compound  symmetry  system  theory  remark  result
trigonal Co₂Ir₂Ru  No. 164  parallel spin configuration  LDA  -  volume 12.4 Å³/atom
BrI  Cmcm  started as Cmc21  M11-L  -  calculated smallest direct gap 1.617 eV
CsHS  P21/m  on the lattice of CsHSe  HISS  -  calculated band gap 4.47 eV
rhombohedral Be₂BO₃H  No. 167  -  HSEsol  -  calculated smallest direct gap 7.573 eV
LiAgPb2Cl6  R3  -  LDA  -  volume 24.0 Å³/atom
Ga7AlTe2Se6  P3m1  +2% uniaxial strain along [1-100], other dimensions held  rev-vdW-DF2  -  mean electron mass 0.08 m_e
Sc6WO12  R-3  +2.4% biaxial strain in the (0001) plane, other dimensions held  DSH  -  calculated smallest direct gap 5.492 eV
cubic BaKP  No. 216  biaxially strained by +2.4% in the (110) plane, cell otherwise fixed  AK13  doubtful  hole mass (harmonic mean over directions) 2.034 m_e
orthorhombic Cs₆O₂ClBr  No. 65  -  WC  doubtful: it includes the strain energy of another functional's geometry  energy of formation -1.60 eV/atom
orthorhombic YCaSe₂  No. 74  -  PBEsol  -  calculated band gap 0.00 eV
Pd2AuGa  P42/mmc  -  r2SCAN  -  density of states within about 0.4 eV of the Fermi level 0.304 states/eV per atom
orthorhombic GeSiC  No. 46  at a pressure of 3 GPa  PBEsol  -  volume 13.1 Å³/atom
Zr5S4  I4/m  -  PBEsol  -  volume 19.9 Å³/atom
orthorhombic CoCdF₅  No. 71  alternating spin-up and spin-down (001) planes  PBEsol  -  net moment 0.00 μB/atom
orthorhombic Ag₂AlRu₆Nb₃  No. 71  -  MACE-MPA-0 (machine-learned potential)  without LO-TO splitting  top optical phonon 314 cm-1
monoclinic CrNbTi₂C₃  No. 8  -  PBEsol  -  volume 11.0 Å³/atom